DFT results

HSE06 with spin-orbit coupling run on Ag2MgSnSe4 [I-42m] finished: difference between the direct and fundamental band gaps (HSE06+SOC) = 0.00 eV, spin–orbit lowering of the HSE06 gap Eg = 0.08 eV
HSE06 with spin-orbit coupling run on HgBe2Te3 [Cc] finished: difference between the direct and fundamental band gaps (HSE06+SOC) = 0.17 eV, spin–orbit lowering of the HSE06 gap Eg = 0.30 eV
HSE06 with spin-orbit coupling run on RbNaCu2Te2 [P-3m1] finished: difference between the direct and fundamental band gaps (HSE06+SOC) = 0.00 eV, spin–orbit lowering of the HSE06 gap Eg = 0.19 eV
HSE06 with spin-orbit coupling run on BaPdS [Cmcm] finished: difference between the direct and fundamental band gaps (HSE06+SOC) = 0.00 eV, spin–orbit lowering of the HSE06 gap Eg = 0.01 eV
HSE06 with spin-orbit coupling run on KCuMgTe2 [P3m1] finished: difference between the direct and fundamental band gaps (HSE06+SOC) = 0.00 eV, spin–orbit lowering of the HSE06 gap Eg = 0.17 eV